Simulation summary

Q: What does r2SCAN give for beta-AlCaNaF6?
A: The single-crystal elastic constant C11 is 96.8 GPa, the single-crystal elastic constant C12 is 44.3 GPa, the single-crystal elastic constant C13 is 54.5 GPa, the single-crystal elastic constant C33 is 88.6 GPa, the single-crystal elastic constant C44 is 33.4 GPa and the single-crystal elastic constant C14 is 4.7 GPa.

Task: estimate the r2SCAN result for LaAgZn3 (Cmcm).
Answer: single-crystal elastic constant C11 106 GPa, single-crystal elastic constant C12 61.5 GPa, single-crystal elastic constant C13 65.3 GPa, single-crystal elastic constant C22 105 GPa, single-crystal elastic constant C23 61.8 GPa and single-crystal elastic constant C33 92.2 GPa

Task: estimate the r2SCAN+rVV10 result for C10H8ClCuN2S (P-1, No. 2).
Answer: single-crystal elastic constant C44 5.7 GPa, single-crystal elastic constant C55 9.0 GPa, single-crystal elastic constant C66 6.7 GPa, single-crystal elastic constant C14 0.6 GPa, single-crystal elastic constant C15 -1.5 GPa and single-crystal elastic constant C16 -0.3 GPa

Q: What does r2SCAN give for NbVPd4 (C2/m)?
A: The single-crystal elastic constant C44 is 78.5 GPa, the single-crystal elastic constant C55 is 36.5 GPa, the single-crystal elastic constant C66 is 93.3 GPa, the single-crystal elastic constant C15 is 17.4 GPa, the single-crystal elastic constant C25 is -32.6 GPa and the single-crystal elastic constant C35 is -31.0 GPa.

Task: estimate the r2SCAN result for ScRhIrIn (F-43m).
Answer: single-crystal elastic constant C11 258 GPa, single-crystal elastic constant C12 140 GPa and single-crystal elastic constant C44 102 GPa

Task: estimate the r2SCAN result for the Au-Zn-Al compound Au4Zn5Al (C2/m, No. 12).
Answer: single-crystal elastic constant C11 148 GPa, single-crystal elastic constant C12 120 GPa, single-crystal elastic constant C13 106 GPa, single-crystal elastic constant C22 167 GPa, single-crystal elastic constant C23 83.4 GPa and single-crystal elastic constant C33 160 GPa

Task: estimate the r2SCAN result for PdPt3Al4 (R3).
Answer: single-crystal elastic constant C11 308 GPa, single-crystal elastic constant C12 138 GPa, single-crystal elastic constant C13 143 GPa, single-crystal elastic constant C33 291 GPa, single-crystal elastic constant C44 84.3 GPa and single-crystal elastic constant C14 3.3 GPa

Task: estimate the r2SCAN result for Tl2O3 (thallium oxide) (R-3c, No. 167).
Answer: single-crystal elastic constant C11 220 GPa, single-crystal elastic constant C12 141 GPa, single-crystal elastic constant C13 92.0 GPa, single-crystal elastic constant C33 143 GPa, single-crystal elastic constant C44 31.0 GPa and single-crystal elastic constant C14 6.0 GPa

Task: estimate the r2SCAN result for MoRhIr4 (Cmmm).
Answer: single-crystal elastic constant C44 253 GPa, single-crystal elastic constant C55 263 GPa and single-crystal elastic constant C66 240 GPa

Q: What does r2SCAN give for the La-Y-Mg compound La4YMg5 (P4/mmm, No. 123)?
A: The single-crystal elastic constant C11 is 46.4 GPa, the single-crystal elastic constant C12 is 30.9 GPa, the single-crystal elastic constant C13 is 29.1 GPa, the single-crystal elastic constant C33 is 43.2 GPa, the single-crystal elastic constant C44 is 36.7 GPa and the single-crystal elastic constant C66 is 40.8 GPa.

Q: What does r2SCAN give for the La-Ir-Pt compound LaIrPt (Imma, No. 74)?
A: The single-crystal elastic constant C11 is 256 GPa, the single-crystal elastic constant C12 is 118 GPa, the single-crystal elastic constant C13 is 139 GPa, the single-crystal elastic constant C22 is 273 GPa, the single-crystal elastic constant C23 is 137 GPa and the single-crystal elastic constant C33 is 241 GPa.

Q: What does r2SCAN give for the Ca-Mg-Al compound Ca2Mg12Al7 (P-3, No. 147)?
A: The single-crystal elastic constant C11 is 96.0 GPa, the single-crystal elastic constant C12 is 30.9 GPa, the single-crystal elastic constant C13 is 31.5 GPa, the single-crystal elastic constant C33 is 51.8 GPa, the single-crystal elastic constant C44 is 29.9 GPa and the single-crystal elastic constant C14 is -3.2 GPa.

Task: estimate the r2SCAN result for the Ti-Cu-Zn compound TiCu6Zn (C2/m, No. 12).
Answer: single-crystal elastic constant C46 -7.9 GPa

Task: estimate the r2SCAN result for AgTi4S8 (silver titanium sulfide) (C2/m, No. 12).
Answer: single-crystal elastic constant C11 144 GPa, single-crystal elastic constant C12 36.2 GPa, single-crystal elastic constant C13 18.7 GPa, single-crystal elastic constant C22 143 GPa, single-crystal elastic constant C23 19.0 GPa and single-crystal elastic constant C33 47.6 GPa

Q: What does r2SCAN+U give for SrLaVO4 (I4mm)?
A: The single-crystal elastic constant C11 is 296 GPa, the single-crystal elastic constant C12 is 73.2 GPa, the single-crystal elastic constant C13 is 89.6 GPa, the single-crystal elastic constant C33 is 284 GPa, the single-crystal elastic constant C44 is 70.4 GPa and the single-crystal elastic constant C66 is 79.4 GPa.

Q: What does r2SCAN give for CeCoSi2 (Cmcm)?
A: The single-crystal elastic constant C44 is 92.3 GPa, the single-crystal elastic constant C55 is 53.5 GPa and the single-crystal elastic constant C66 is 82.6 GPa.

Q: What does r2SCAN give for Sr2Pd3Au4 (Fmmm) (remark: elastically unstable)?
A: The single-crystal elastic constant C44 is 43.0 GPa, the single-crystal elastic constant C55 is -45.7 GPa and the single-crystal elastic constant C66 is 34.6 GPa.

Q: What does r2SCAN give for Ta3Si2 (P4/mbm)?
A: The single-crystal elastic constant C11 is 401 GPa, the single-crystal elastic constant C12 is 143 GPa, the single-crystal elastic constant C13 is 152 GPa, the single-crystal elastic constant C33 is 331 GPa, the single-crystal elastic constant C44 is 149 GPa and the single-crystal elastic constant C66 is 132 GPa.

Q: What does r2SCAN give for Y12Ni5Al (Immm)?
A: The single-crystal elastic constant C44 is 24.4 GPa, the single-crystal elastic constant C55 is 27.6 GPa and the single-crystal elastic constant C66 is 19.1 GPa.

Q: What does r2SCAN+rVV10 give for LaPdScTe3 (lanthanum palladium scandium telluride) (P2_1/m, No. 11)?
A: The single-crystal elastic constant C46 is -2.1 GPa.

Task: estimate the r2SCAN result for Y2AlSn2 (Immm).
Answer: single-crystal elastic constant C11 118 GPa, single-crystal elastic constant C12 53.6 GPa, single-crystal elastic constant C13 41.4 GPa, single-crystal elastic constant C22 99.5 GPa, single-crystal elastic constant C23 42.4 GPa and single-crystal elastic constant C33 144 GPa

Q: What does r2SCAN give for the La-Pd-Au compound La2Pd9Au (P4/mmm, No. 123)?
A: The single-crystal elastic constant C11 is 167 GPa, the single-crystal elastic constant C12 is 107 GPa, the single-crystal elastic constant C13 is 113 GPa, the single-crystal elastic constant C33 is 172 GPa, the single-crystal elastic constant C44 is 51.9 GPa and the single-crystal elastic constant C66 is 44.5 GPa.

Q: What does r2SCAN give for FeNi2 (C2/m)?
A: The single-crystal elastic constant C46 is 16.3 GPa.

Q: What does r2SCAN+rVV10 give for BaMg2BiSb (P3m1)?
A: The single-crystal elastic constant C11 is 74.3 GPa, the single-crystal elastic constant C12 is 22.0 GPa, the single-crystal elastic constant C13 is 21.7 GPa, the single-crystal elastic constant C33 is 70.5 GPa, the single-crystal elastic constant C44 is 29.4 GPa and the single-crystal elastic constant C14 is 7.8 GPa.